Calculated properties

RuCo2Ni2Si10 (R3m), -3% uniaxial strain along [1-100] by DFT-PBEsol → average volume per atom 13 Å^3/atom
Cu2PtNi (P3m1) by SevenNet-0 (machine-learned potential) → c44 46.21 GPa, isotropic Poisson ratio (VRH) 0.359, longitudinal sound velocity vl (polycrystalline) 4.450 km/s, polycrystalline transverse sound velocity 2.087 km/s, Debye temperature from elastic constants 298.8 K
β-silicon nitride by GLLB-SC → CBM effective mass 0.42 mₑ; vs experiment: Si3N4 (amorphous): electron mass = 0.5 m_e (film, approximate value)
SnBiSbSe4, sheet by PBE+D3(BJ) (remark: doubtful) → electron affinity (EA) 4.9 eV